| formula | space group | case | theory | remark | result |
|---|---|---|---|---|---|
| Co5RuTaTi | Pmm2 | - | MACE-MPA-0 (machine-learned potential) | - | wavenumber of the lowest-lying optical phonon at the Brillouin zone centre (negative if imaginary) 99.14 1/cm |
| ZnMgO2 | R-3m | uniaxial [11-20] strain of -1% | DFT-PBEsol | without LO-TO splitting | highest-frequency Γ mode without LO–TO splitting 618 1/cm |